compound; space group; case; theory; remark; lattice thermal conductivity along the most conductive direction at room temperature (BTE, r2SCAN) [W/m-K]; average LTC at room temperature excluding isotope scattering, from r2SCAN Boltzmann transport calculations [W/m-K]; lattice thermal conductivity along the a axis at room temperature from the Boltzmann transport equation with r2SCAN [W/m-K]; lattice contribution to the thermal conductivity along b at room temperature (Boltzmann transport, r2SCAN meta-GGA) [W/m-K]; lattice thermal conductivity along the c axis at room temperature (BTE, r2SCAN) [W/m-K]
NiAs-type VTe; P63/mmc; temperature: 300; DFT (r2SCAN); without scattering by spins; 11.59; 11.78; 10.96; 10.96; 11.59